Computed values

crystal, space group, case, theory, formation energy [eV/atom]
Fe1 Sn2 Zr1, "Pbam, No. 55", -, DFT (r2SCAN), -0.24
Si3As5, R-3m, no spin, r2SCAN+rVV10, -0.07
N2 Ti1 W1, "Imm2, No. 44", -, DFT (r2SCAN), -1.15
Al1 As2 Ga1 Se1 Zn1, "P3m1, No. 156", -, hybrid DFT (HSE06), -0.63
GdPaO4, R-3m, -, DFT (r2SCAN), -3.97
Ce2 Cl5 F2, "Cmmm, No. 65", -, r2SCAN+U, -2.90
Bi2 O5 Ru1, "P2₁/c, No. 14", -, DFT (r2SCAN), -1.15
CuSi2, Fm-3m, -, DFT (r2SCAN), 0.25
N1 Ta4, "P-42₁m, No. 113", -, DFT (r2SCAN), -0.60
N1 O1 P1 Zr2, "Pmma, No. 51", -, r2SCAN+rVV10, -2.28
Bi1 Sc1 Te3, "P2/c, No. 13", -, r2SCAN+rVV10, -0.83
BaSn2AsN, P3m1, -, DFT (r2SCAN), -0.30
Be1 N4 V3, "P6₃mc, No. 186", -, DFT (r2SCAN), -1.21
MoTlAsS, R3m, -, r2SCAN+rVV10, -0.43
C7 Re10 W2, "R-3m, No. 166", -, DFT (r2SCAN), -0.08
Sb1 Sc1 Se2, "C2/m, No. 12", -, r2SCAN+rVV10, -1.23
ZnAlGeN3, P21, -, DFT (r2SCAN), -0.76
Cu4 Ni3 Pd5, "P4/mmm, No. 123", -, DFT-PBEsol, -0.04
In1 O2 Ta1, "Pm, No. 6", -, DFT (r2SCAN), -2.11
Rb1 S3 Ta1, "P6₃mc, No. 186", -, HSEsol, -1.24
ordered Cs₀.₈₇₅Li₀.₁₂₅Sn, "Pa-3, No. 205", -, DFT (r2SCAN), -0.42
In2 Mg1 O5 Sr1, "P2₁/m, No. 11", -, DFT (r2SCAN), -2.32
Al1 N1 S2 Ti1, "P-3m1, No. 164", -, r2SCAN+rVV10, -1.52
MnFe, Pm-3m, -, DFT (r2SCAN), 0.13